Task: estimate the r²SCAN result for EuMgZn (P-62m).
Answer: Eu 5d electron count per atom (filled states) 2.2, Eu 5d-band center vs. EF (occupied states) -1.69 eV, Eu 4f electron count per atom (filled states) 6.8, Eu 4f-band center vs. EF (occupied states) -0.39 eV, Zn 3d electron count per atom (filled states) 10 and Zn 3d-band center vs. EF (occupied states) -7.26 eV

Q: What does r2SCAN+rVV10 give for Ni3RhTe8 (C2/m, monoclinic)?
A: The Ni 3d electron count per atom (filled states) is 8.8, the Ni 3d-band center vs. EF (occupied states) is -2.55 eV, the Rh 4d electron count per atom (filled states) is 8.3, the Rh 4d-band center vs. EF (occupied states) is -2.92 eV, the Te 5s electron count per atom (filled states) is 1.9 and the Te 5s-band center vs. EF (occupied states) is -11.76 eV.

Q: What does r²SCAN give for GdYO2(OH)2 (Pm, monoclinic)?
A: The Gd 5d electron count per atom (filled states) is 1.2, the centroid of the occupied Gd 5d PDOS (E_VBM = 0) is -2.27 eV, the Gd 4f electron count per atom (filled states) is 7.1, the centroid of the occupied Gd 4f PDOS (E_VBM = 0) is -1.98 eV, the Y 4d electron count per atom (filled states) is 1.2 and the centroid of the occupied Y 4d PDOS (E_VBM = 0) is -2.24 eV.

Task: estimate the r²SCAN result for K2YHfS4 (P2/m).
Answer: K 3p electron count per atom (filled states) 6.0, K 3p-band center vs. EF (occupied states) -15.71 eV, Y 4d electron count per atom (filled states) 1.9, Hf 5d electron count per atom (filled states) 2.7, S 3p electron count per atom (filled states) 4.9 and S 3p-band center vs. EF (occupied states) -4.53 eV

Task: estimate the r²SCAN result for Pt2TiAl (Pmmn).
Answer: Pt 5d electron count per atom (filled states) 8.9, Pt 5d-band center vs. EF (occupied states) -4.30 eV, Ti 3d electron count per atom (filled states) 2.8, Ti 3d-band center vs. EF (occupied states) -2.76 eV, Al 3p electron count per atom (filled states) 2.5 and Al 3p-band center vs. EF (occupied states) -4.23 eV

Q: What does r²SCAN give for Sc2AlGe2 (Immm, orthorhombic)?
A: The Ge 4p electron count per atom (filled states) is 3.1 and the Ge 4p-band center vs. EF (occupied states) is -3.20 eV.

Task: estimate the r²SCAN result for BaCaBiSbO6 (P222, orthorhombic).
Answer: Sb 5s electron count per atom (filled states) 0.7, centroid of the occupied Sb 5s PDOS (E_VBM = 0) -8.22 eV, Sb 5p electron count per atom (filled states) 1.1, centroid of the occupied Sb 5p PDOS (E_VBM = 0) -4.92 eV, O 2p electron count per atom (filled states) 5.2 and centroid of the occupied O 2p PDOS (E_VBM = 0) -2.67 eV

Q: What does r2SCAN+U give for KCrCl2F (P4/mmm, tetragonal)?
A: The K 3p electron count per atom (filled states) is 5.9, the K 3p-band center vs. EF (occupied states) is -14.78 eV, the Cr 3d electron count per atom (filled states) is 4.4, the Cr 3d-band center vs. EF (occupied states) is -2.93 eV, the Cl 3p electron count per atom (filled states) is 5.7 and the Cl 3p-band center vs. EF (occupied states) is -4.76 eV.

Q: What does r²SCAN give for Pd5CuAu6 (Immm, orthorhombic)?
A: The Pd 4d electron count per atom (filled states) is 9.4, the Pd 4d-band center vs. EF (occupied states) is -2.04 eV, the Cu 3d electron count per atom (filled states) is 9.8, the Cu 3d-band center vs. EF (occupied states) is -1.94 eV, the Au 5d electron count per atom (filled states) is 9.7 and the Au 5d-band center vs. EF (occupied states) is -4.07 eV.

Q: What does r2SCAN+rVV10 give for Ba2RhCu (P63/mmc)?
A: The Ba 5p electron count per atom (filled states) is 6.0, the Ba 5p-band center vs. EF (occupied states) is -13.86 eV, the Rh 4d electron count per atom (filled states) is 8.9, the Rh 4d-band center vs. EF (occupied states) is -1.75 eV, the Cu 3d electron count per atom (filled states) is 9.8 and the Cu 3d-band center vs. EF (occupied states) is -2.80 eV.

Q: What does r2SCAN+rVV10 give for GaAl2Sb3 (Cc, monoclinic)?
A: The Sb 5p electron count per atom (filled states) is 3.5 and the centroid of the occupied Sb 5p PDOS (E_VBM = 0) is -2.71 eV.

Q: What does r²SCAN give for V3Rh2Pt3 (Immm, orthorhombic)?
A: The V 3d electron count per atom (filled states) is 3.8, the V 3d-band center vs. EF (occupied states) is -2.15 eV, the Rh 4d electron count per atom (filled states) is 8.2, the Rh 4d-band center vs. EF (occupied states) is -3.15 eV, the Pt 5d electron count per atom (filled states) is 8.9 and the Pt 5d-band center vs. EF (occupied states) is -4.22 eV.

Q: What does r²SCAN give for WNi2RhPt (P21/m, monoclinic)?
A: The Pt 5d electron count per atom (filled states) is 8.9 and the Pt 5d-band center vs. EF (occupied states) is -4.26 eV.

Q: What does r²SCAN give for Yb2AmTaO6 (P21/c, monoclinic)?
A: The Am 5f electron count per atom (filled states) is 6.6, the Am 5f-band center vs. EF (occupied states) is -0.72 eV, the Ta 5d electron count per atom (filled states) is 2.4, the Ta 5d-band center vs. EF (occupied states) is -6.91 eV, the O 2p electron count per atom (filled states) is 4.9 and the O 2p-band center vs. EF (occupied states) is -5.52 eV.

Task: estimate the r²SCAN result for Lu2HfIr3 (P4/mmm).
Answer: Lu 5d electron count per atom (filled states) 2.2, Lu 5d-band center vs. EF (occupied states) -3.24 eV, Lu 4f electron count per atom (filled states) 14, Lu 4f-band center vs. EF (occupied states) -4.61 eV, Hf 5d electron count per atom (filled states) 2.9 and Hf 5d-band center vs. EF (occupied states) -3.89 eV

Task: estimate the r²SCAN result for HfZr2AuN (P4/mmm, tetragonal).
Answer: Hf 5d electron count per atom (filled states) 2.8, Hf 5d-band center vs. EF (occupied states) -2.66 eV, Zr 4d electron count per atom (filled states) 2.9, Zr 4d-band center vs. EF (occupied states) -2.53 eV, Au 5d electron count per atom (filled states) 9.5 and Au 5d-band center vs. EF (occupied states) -5.05 eV